Task: estimate the PBEsol result for D03 Fe3Ge(110) (thickness t = 4.0 Å).
Answer: average distance from each atom to its closest neighbor 2.418 Å, separation of the film's two opposite outermost atomic planes 2.573 Å and minimum distance between any two atoms 2.400 Å

Task: estimate the r²SCAN result for the (110) surface of Pt5Ag (P4/mmm) (3.9 Å film).
Answer: average distance from each atom to its closest neighbor 2.702 Å, separation of the film's two opposite outermost atomic planes 2.015 Å and minimum distance between any two atoms 2.659 Å

Q: What does HSE06 give for ordered Hg0.4Zn0.6Se0.2Te0.8(11-20) (R3m) (thickness t = 6.5 Å)?
A: The average distance from each atom to its closest neighbor is 2.595 Å, the separation of the film's two opposite outermost atomic planes is 5.079 Å and the minimum distance between any two atoms is 2.397 Å.

Task: estimate the HSE06 result for Rb2GeClBr3(100) (Immm) (thickness t = 10.3 Å).
Answer: average distance from each atom to its closest neighbor 2.846 Å, separation of the film's two opposite outermost atomic planes 8.294 Å and minimum distance between any two atoms 2.366 Å

Task: estimate the r²SCAN result for FePt3Ga(001) (C2/c) (thickness t = 4.4 Å).
Answer: average distance from each atom to its closest neighbor 2.512 Å, separation of the film's two opposite outermost atomic planes 2.747 Å and minimum distance between any two atoms 2.494 Å

Task: estimate the PBEsol result for the (100) surface of HfGeS (P4/nmm) (5.4 Å film).
Answer: average distance from each atom to its closest neighbor 2.565 Å, separation of the film's two opposite outermost atomic planes 3.896 Å and minimum distance between any two atoms 2.491 Å

Task: estimate the r²SCAN result for SrMgSi(100) (Pnma) (thickness t = 11.6 Å).
Answer: average distance from each atom to its closest neighbor 2.857 Å, separation of the film's two opposite outermost atomic planes 10.70 Å and minimum distance between any two atoms 2.572 Å

Task: estimate the HSE06 result for the (10-10) surface of Pb2SnS2Se (P-3m1) (10.9 Å film).
Answer: average distance from each atom to its closest neighbor 2.745 Å, separation of the film's two opposite outermost atomic planes 9.388 Å and minimum distance between any two atoms 2.654 Å